LC-ωPBE-D3(BJ)/SMD//B3LYP-D4 run on Si–O bond cleavage in Si(OH)3-OB(OH)2 (a borosilicate glass cluster model) by OH⁻ in aqueous solution, 1 M etchant, 3 more waters treated explicitly, associative channel (remark: this method missed its lab check; the change with temperature is unreliable) finished: log10 of the Eyring rate per bond in s⁻¹ (80 °C, 1 mol/L of etchant) = 4.4
DLPNO-CCSD(T)/CBS//B3LYP-D4 plus ωB97M-V/SMD solvation run on Si-N cleavage reaction in silicon nitride wet etching by aqueous OH⁻ (model cluster Si(NH2)F2-NH2), 1 M etchant, 3 more waters treated explicitly, associative channel (remark: this method missed its lab check; the change with temperature is unreliable; ωB97M-V's Si-N barriers are far below those from measured etch rates) finished: log10 of the Eyring rate per bond in s⁻¹ (80 °C, 1 mol/L of etchant) = 4.7
PBE0-D3(BJ)/SMD//B3LYP-D4 run on HF2⁻-mediated W–O bond breaking with NH4⁺ participation in the WO3 model compound WO2(OH)-OWO2OH in water, 3 additional explicit water molecules, 1 M preassociated etchant, incoming ligand binds to the metal first (remark: this method missed its lab check; the change with temperature is unreliable; the metal has fewer neighbors than in many solids, so may react far more easily than its film; the metal may hold too few waters; ωB97M-V's barriers on metals are below measured ones; forms with a further bridge, which can be much lower, were left out) finished: log10 of the Eyring rate per bond in s⁻¹ (80 °C, 1 mol/L of preassociated etchant) = 5.8
r²SCAN-D4/SMD//B3LYP-D4 run on Ga-As bond breaking by H3PO4(aq) in GaAs modeled as a Ga(OH)2(H2O)-AsH2 cluster, 3 extra explicit H2O, [etchant] = 1 M, incoming ligand coordinates to the metal first (remark: this method missed its lab check; the change with temperature is unreliable; the metal has fewer neighbors than in many solids, so may react far more easily than its film; the metal may hold too few waters; ωB97M-V's barriers on metals are below measured ones) finished: log10 of the Eyring rate per bond in s⁻¹ (80 °C, 1 mol/L of etchant) = 4.1, log10 of the Eyring rate per bond in s⁻¹ (160 °C, 1 mol/L of etchant) = 5.7
r²SCAN-D4/SMD//B3LYP-D4 run on oxidation of the Si–Si bond in the silicon cluster model Si(SiH3)2(OH)-SiH3 by HO2⁻ in aqueous solution, with 6 extra water molecules treated explicitly, 1 mol L⁻¹ etchant, oxidation via a multistep mechanism (remark: this method missed its lab check; the change with temperature is unreliable) finished: log10 of the Eyring rate per bond in s⁻¹ (80 °C, 1 mol/L of etchant) = 7.0
r²SCAN-D4/SMD//B3LYP-D4 run on the aqueous cleavage of the Ge-O bond of Ge(OH)F2-OGe(OH)3 (a cluster model of GeO2) by acid hydrolysis with H3O⁺, 3 further explicit waters, etchant at 1 mol/L, associative path (remark: this method missed its lab check; the change with temperature is unreliable; probably too high, as the hydronium must stay beside the bond) finished: log10 of the Eyring rate per bond in s⁻¹ (80 °C, 1 mol/L of etchant) = 4.0, log10 of the Eyring rate per bond in s⁻¹ (160 °C, 1 mol/L of etchant) = 3.4
PBE0-D3(BJ)/SMD//B3LYP-D4 run on the aqueous cleavage of the Si-H bond of SiH(SiH3)2-H (a cluster model of silicon) by H3PO4, 3 further explicit waters, etchant at 1 mol/L, direct path with no adduct (remark: this method missed its lab check; the change with temperature is unreliable) finished: log10 of the Eyring rate per bond in s⁻¹ (80 °C, 1 mol/L of etchant) = -4.0, log10 of the Eyring rate per bond in s⁻¹ (160 °C, 1 mol/L of etchant) = -2.6
PBE0-D3(BJ)/SMD//B3LYP-D4 run on the aqueous cleavage of the Si-N bond of SiF3-NHSiH3 (a cluster model of silicon nitride) by OH⁻ with N(CH3)4⁺, 3 further explicit waters, etchant at 1 mol/L, its parts already together, associative path (remark: this method missed its lab check; the change with temperature is unreliable; ωB97M-V's Si-N barriers are far below those from measured etch rates) finished: log10 of the Eyring rate per bond in s⁻¹ (80 °C, 1 mol/L of preassociated etchant) = 4.7
DLPNO-CCSD(T)/CBS//B3LYP-D4 plus ωB97M-V/SMD solvation run on the aqueous cleavage of the In-P bond of In(OH)2(H2O)-PH2 (a cluster model of InP) by HF, 3 further explicit waters, etchant at 1 mol/L, a path on which the metal first binds the new group (remark: this method missed its lab check; the change with temperature is unreliable; the metal has fewer neighbors than in many solids, so may react far more easily than its film; the metal may hold too few waters; ωB97M-V's barriers on metals are below measured ones) finished: log10 of the Eyring rate per bond in s⁻¹ (80 °C, 1 mol/L of etchant) = 0.3
PBE0-D3(BJ)/SMD//B3LYP-D4 run on splitting of the SiHF-Si bond by OH⁻ at a (100)-type edge atom of a water-solvated ten-atom silicon cage with dangling bonds saturated by hydrogen, 1 M etchant, 3 more waters treated explicitly, associative channel (remark: this method missed its lab check; the change with temperature is unreliable; rough, as its top isn't a saddle) finished: log10 of the Eyring rate per bond in s⁻¹ (80 °C, 1 mol/L of etchant) = 4.3
r²SCAN-D4/SMD//B3LYP-D4 run on the aqueous cleavage of the Si-O bond of Si(OSiH3)2(OH)-OSiH3 (a cluster model of SiO2) by water (helped by acetic acid), 3 further explicit waters, etchant at 1 mol/L, associative path (remark: this method missed its lab check; the change with temperature is unreliable) finished: log10 of the Eyring rate per bond in s⁻¹ (80 °C, 1 mol/L of etchant) = 0.5
ωB97M-V/C-PCM//B3LYP-D4 run on oxidation of the Si–Ge bond in Si(GeH3)(OH)2-GeH3 (a cluster model of SiGe) by aqueous H2O2 in the presence of H3O⁺, microsolvated by 3 additional waters, 1 M etchant with its components preassociated, oxidation via a stepwise route (remark: this method missed its lab check; the change with temperature is unreliable; ωB97M-V's barriers for Ge and SiGe are far above those from measured etch rates) finished: log10 of the Eyring rate per bond in s⁻¹ (80 °C, 1 mol/L of preassociated etchant) = 1.0
PBE0-D3(BJ)/SMD//B3LYP-D4 run on the aqueous cleavage of the Si-Si bond of SiH3-SiH3 (a cluster model of silicon) by HF with HCl, 3 further explicit waters, etchant at 1 mol/L, its parts already together, direct path with no adduct (remark: this method missed its lab check; the change with temperature is unreliable) finished: log10 of the Eyring rate per bond in s⁻¹ (80 °C, 1 mol/L of preassociated etchant) = -5.5
LC-ωPBE-D3(BJ)/SMD//B3LYP-D4 run on the aqueous cleavage of the Si-O bond of Si(CH3)3-OSi(OH)3 (a cluster model of a silylated oxide or low-k film) by water (helped by ethylenediamine), 3 further explicit waters, etchant at 1 mol/L, associative path (remark: this method missed its lab check; the change with temperature is unreliable) finished: log10 of the Eyring rate per bond in s⁻¹ (80 °C, 1 mol/L of etchant) = -1.7
r²SCAN-D4/SMD//B3LYP-D4 run on the aqueous cleavage of the Si-N bond of Si(NHSiH3)(OSiH3)(OH)-NHSiH3 (a cluster model of silicon oxynitride) by F⁻, 3 further explicit waters, etchant at 1 mol/L, associative path (remark: this method missed its lab check; the change with temperature is unreliable; ωB97M-V's Si-N barriers are far below those from measured etch rates) finished: log10 of the Eyring rate per bond in s⁻¹ (80 °C, 1 mol/L of etchant) = 3.4
ωB97M-V/C-PCM//B3LYP-D4 run on aqueous cleavage of the Ge-H bond of GeH(GeH3)2-H (a cluster model of germanium) by HF with acetic acid, reactants plus 3 explicit H2O, preformed etchant complex conc. 1 M, direct non-adduct route (remark: this method missed its lab check; the change with temperature is unreliable; ωB97M-V's barriers for Ge and SiGe are far above those from measured etch rates) finished: log10 of the Eyring rate per bond in s⁻¹ (80 °C, 1 mol/L of preassociated etchant) = -10.3
r²SCAN-D4/SMD//B3LYP-D4 run on Si-H bond oxidation by HO2⁻ in water (Si cluster model Si(SiH3)(OH)2-H), with 3 extra water molecules treated explicitly, 1 mol L⁻¹ etchant, oxidation via a multistep mechanism (remark: this method missed its lab check; the change with temperature is unreliable) finished: log10 of the Eyring rate per bond in s⁻¹ (80 °C, 1 mol/L of etchant) = 7.8
ωB97M-V/C-PCM//B3LYP-D4 run on Ge-H bond oxidation by H2O2 in water (SiGe cluster model GeH(SiH3)F-H), with 3 extra water molecules treated explicitly, 1 mol L⁻¹ etchant, oxidation via a multistep mechanism (remark: this method missed its lab check; the change with temperature is unreliable; probably too high, as this functional overestimates saddles with a long O-O bond; ωB97M-V's barriers for Ge and SiGe are far above those from measured etch rates) finished: log10 of the Eyring rate per bond in s⁻¹ (80 °C, 1 mol/L of etchant) = -9.5
ωB97M-V/C-PCM//B3LYP-D4 run on breaking of the Ge-H bond by aqueous HF2⁻ in germanium modeled as the cluster GeH2(GeH3)-H, 1 M etchant, +3 explicit H2O, direct reaction, no adduct formed (remark: this method missed its lab check; the change with temperature is unreliable; ωB97M-V's barriers for Ge and SiGe are far above those from measured etch rates) finished: log10 of the Eyring rate per bond in s⁻¹ (80 °C, 1 mol/L of etchant) = -8.8
r²SCAN-D4/SMD//B3LYP-D4 run on hydrolytic Si–N scission by the acid H3O⁺(aq) in a Si(NHSiH3)2(NH2)-NH2 cluster representing silicon nitride, 1 M etchant, 3 more waters treated explicitly, associative channel (remark: this method missed its lab check; the change with temperature is unreliable; the vibrations don't confirm a saddle; ωB97M-V's Si-N barriers are far below those from measured etch rates) finished: log10 of the Eyring rate per bond in s⁻¹ (80 °C, 1 mol/L of etchant) = 9.0, log10 of the Eyring rate per bond in s⁻¹ (160 °C, 1 mol/L of etchant) = 8.9
ωB97M-V/C-PCM//B3LYP-D4 run on Si–N bond cleavage by HF together with H3O⁺ in the silicon nitride cluster model Si(OH)3-N(SiH3)2 in aqueous solution, associative mechanism, 3 additional explicit waters, preformed etchant complex at 1 mol/L (remark: this method missed its lab check; the change with temperature is unreliable; ωB97M-V's Si-N barriers are far below those from measured etch rates) finished: log10 of the Eyring rate per bond in s⁻¹ (80 °C, 1 mol/L of preassociated etchant) = 4.5
PBE0-D3(BJ)/SMD//B3LYP-D4 run on cleavage of the Si-N bond in Si(NH2)3-N(SiH3)2 (Si3N4 cluster model) by aqueous HF in the presence of H3PO4, associative mechanism, 3 additional explicit waters, preformed etchant complex at 1 mol/L (remark: this method missed its lab check; the change with temperature is unreliable; probably overstates the barrier, as another protonated group would leave first; ωB97M-V's Si-N barriers are far below those from measured etch rates) finished: log10 of the Eyring rate per bond in s⁻¹ (80 °C, 1 mol/L of preassociated etchant) = -5.4, log10 of the Eyring rate per bond in s⁻¹ (160 °C, 1 mol/L of preassociated etchant) = -1.9
ωB97M-V/C-PCM//B3LYP-D4 run on aqueous cleavage of the Si-C bond of Si(OH)3-C≡CH (a cluster model of a low-k film, as made or after a plasma) by HF, 1 M etchant, 3 more waters treated explicitly, associative channel (remark: this method missed its lab check; the change with temperature is unreliable) finished: log10 of the Eyring rate per bond in s⁻¹ (80 °C, 1 mol/L of etchant) = -2.7
LC-ωPBE-D3(BJ)/SMD//B3LYP-D4 run on aqueous cleavage of the Si-O bond of SiH-O at a corner of the cage Si4O6, whose other corners bear H (a cluster model of hydrogen silsesquioxane) by water, associative reaction in pure water with 3 more waters included explicitly (remark: this method missed its lab check; the change with temperature is unreliable) finished: log10 of the Eyring rate per bond in s⁻¹ (80 °C, in pure water) = 4.3, log10 of the Eyring rate per bond in s⁻¹ (160 °C, in pure water) = 4.3